Simulation summary

We ran HSE06-D3(BJ)//r²SCAN+rVV10 with a CCSD(T) cluster correction on the etch step (*O)3Si(OCH3) + H2O(g) → (*O)2Si(OCH3)(OH) + *OH (H2O breaking the Si-O back bond) on hydroxylated (101) face of α-cristobalite (SiO₂) bearing 4.9 Q³ silanols per nm² (supercell cross-section 1.63 nm²) (remark: r2SCAN+rVV10 missed its lab check on barriers) and found that its activation barrier (from the adsorbed state) is 1.98 eV, its transition-state energy (relative to the separated reactants) is 1.32 eV and its reverse barrier is 0.61 eV.
When brittle cleavage along a (111) sheet of Nb solutes occupying Al lattice sites in Al (#225) (Nb areal density 3.63 nm⁻², i.e. 1 per 4 in-plane primitive cells, uncharged cell, interlayer spacing 2.30 Å at the cut) is calculated with RPBE on rescaled r²SCAN geometries (remark: not checked against measurements), the change in the rigid work of separation per Nb atom (from the pure crystal's) is 0.57 eV, the peak traction (in rigid separation, estimated at r2SCAN's peak opening) is 13.0 GPa and the relative change in the peak traction (from the pure crystal's, estimated at r2SCAN's peak opening) is 20.4 %.
We ran r²SCAN-D4/SMD//B3LYP-D4 on the aqueous reaction in which the HO₂⁻ anion oxidizes the germanium–silicon bond of the SiGe model cluster GeH(SiH₃)F-SiH₃ (with 3 more explicit water molecules and 1 mol dm⁻³ etchant, oxidation in more than one step, not the most favourable route found) (remark: this method missed its lab check; ωB97M-V's barriers for Ge and SiGe are far above those from measured etch rates) and found that its Gibbs energy barrier at 25 °C (largest rise from the reactants or any minimum reached first) is 32.0 kJ/mol.
We ran r²SCAN+rVV10 on a C atom (bonded to 3 H and N; one of 3 alike) of intact adsorbed NMe3 on Ru(0001) with a quarter monolayer of atomic oxygen adsorbed at hcp hollows in a (2×2) arrangement (surface coverage 0.99 nm⁻²) and found that its shortest bond length C-H is 1.09 Å, its longest bond length C-H is 1.10 Å, its bond length C-N is 1.48 Å and its height above the adsorbate-free surface's top heavy atom is 1.9 Å.